DFT results

| Formula | Space group | Method | Result | lab value |
|---|---|---|---|---|
| CuIrZn | C2/m | r2SCAN | reflectivity (450 nm) 57 %; reflectivity (550 nm) 56 %; reflectivity (633 nm) 57 %; reflectivity (650 nm) 57 % | - |
| SrPtAs2 | Cmcm | r2SCAN | heat of formation -0.92 eV/atom | - |
| CaO11P4 | P2_1/c | r2SCAN shifted to the HSE06 gap | long-wavelength refractive index 1.50; high-frequency dielectric constant 2.26; optical constant n at 589 nm 1.51; double refraction at long wavelengths 0.027; optical anisotropy Δn (589 nm) 0.028; Abbe coefficient 80 | CaO11P4 (phase not stated): refractive index 1.499 (at 589 nm, greatest principal value) |
| F6GaNa3 | R-3 | HSE06 | theoretical band gap 8.55 eV | - |
| Ba2InLuSe5 | Cmc2_1 | r2SCAN+rVV10 | minimum In–Se interatomic distance 2.52 angstrom; minimum Lu–Se interatomic distance 2.70 angstrom; minimum Ba–Se interatomic distance 3.25 angstrom | - |
| GeLaSi | I-4m2 | r2SCAN | unscreened Drude plasma energy 4.79 eV; lowest principal unscreened plasma frequency 4.54 eV; lowest volume plasmon energy Ep 14.13 eV; localized surface plasmon resonance quality factor −ε1/ε2 at 633 nm 0.53; solar absorptance at zero transmittance 37 %; visible light transmittance of a 10 nm film 31 % | - |
| C10H13N3O3 | P21 | r2SCAN+rVV10 | N 2p electron count per atom (filled states) 2.9; barycentre of the filled part of the N 2p band referenced to the valence band edge Ev -6.37 eV | - |
| GeRh3Y2 | R-3m | r2SCAN | lightness (L*) 81; CIELAB a* (+ red, − green) 0.00; b* 1; CIELAB chroma C* 1 | - |